YLuSc2O6 (P-3m1, No. 164); CAM-B3LYP; computed energy gap: 8.03 eV
Li2Lu2Pd2SiGe (R3m, No. 160); PET-OMat-S (machine-learned potential); G_VRH: 42.22 GPa; E_VRH: 110.6 GPa; elastic stiffness c11: 165.0 GPa; elastic stiffness c12: 68.97 GPa; elastic stiffness c13: 56.89 GPa; elastic stiffness c33: 176.8 GPa
CuAs2O6 (P-1), -2.4% uniaxial strain along [010]; PBEsol+SOC; largest on-site spin moment: 0.576 μB; maximum absolute local orbital moment: 0.042 μB
KRb3Li4Te4 (I4mm, No. 107), -1% biaxial strain in the (001) plane; DFT-PBEsol; conduction-band effective mass: 0.23 mₑ
VOF2 (Imm2, No. 44), spins parallel; HSE06+D3(BJ); computed energy gap: 3.53 eV
2H-VTe2; AM05+SOC (remark: doubtful: it includes the strain energy of another functional's geometry); energy difference ΔE with respect to the octahedral 1T phase: -15.60 meV/atom
YLuH2O2S2 (Pm, No. 6), -1.2% biaxial strain in the (001) plane; hybrid DFT (HSE06); conduction-band effective mass: 1.24 mₑ
ZrSnSe2Te2 (P2/m, No. 10); r2SCAN+rVV10; ΔEf: -0.76 eV per atom